DFT results

PBE+U predicts that Cs3Gd2Cl6Br3 (R-3c) has a net spin moment of 1.0 Bohr magnetons per atom.

PET-OMat-S (machine-learned potential) gives Re₃Co₃Pt₂ intermetallic (#187) a modulus of rigidity (Hill average) of 115.5 GPa, an E_VRH of 300.7 GPa, a C11 of 426.1 GPa, a C12 of 196.9 GPa, a C13 of 153.1 GPa and a C33 of 425.1 GPa.